DFT results

Crystal, Space group, Case, Theory, Remark, Isotropic hf interaction constant a of ⁶⁹Ga [MHz], ⁶⁹Ga anisotropic hyperfine parameter b (A∥ = a + 2b) [MHz]
wurtzite GaN, P63mc, "Rh on Ga's site, charge 0, spin 1, about C3v symmetry, nucleus: Ga with 4 N at 1.94 to 1.96 Å, 3.15 Å from the atom with the most spin, mean of 3 alike", HSE06, the isotropic part lacks core polarization, -12.2, 0.60
zinc blende gallium arsenide, -, "complex formed by antisite Ga on the As sublattice and a B substitutional on Ga (GaAs–BGa), charge +1, spin 1/2, about Cs symmetry, nucleus: Ga with 1 B at 2.09 Å and 2 Ga at 2.57 Å, part of the defect and with the most spin", r²SCAN on HSE06 geometries, probably depends on the cell's size; the isotropic part lacks core polarization; in a test radical the isotropic part was over 25% off the all-electron value, -114, 73.7
monoclinic gallium oxide, -, "complex formed by a Mg substitutional on Ga and a Ge substitutional on Ga (MgGa–GeGa), charge +1, spin 1/2, on the Ga site with 4 O at a mean 1.84 Å and the Ga site with 6 O at a mean 2.00 Å, about C1 symmetry, nucleus: Ga with 4 O at 1.82 to 1.90 Å, 1.9 Å from the atom with the most spin, the higher in isotropic coupling's size of 2 such", DD-PBE0 on HSE06 geometries, the isotropic part lacks core polarization, -56.9, -0.79
zinc blende gallium phosphide, -, "Li substitutional on Ga (LiGa), charge -1, spin 1/2, about C3v symmetry, nucleus: Ga with 4 P at 2.33 to 2.38 Å, 6.01 Å from the atom with the most spin, mean of 3 alike", PBEsol on HSE06 geometries, "rough, as it's sensitive to the k-mesh; the isotropic part lacks core polarization", 3.70, 3.56